According to PBEsol, the Cu_Al defect in L12 Ni3Al (substitution level 1/8) has a substitution energy E_sub of 2.17 eV.
According to PBEsol, a (001)-oriented surface of orthorhombic MgHf5Ir6 in Immm (d_slab = 6.5 Å) has a theoretical bandgap of 0.00 eV.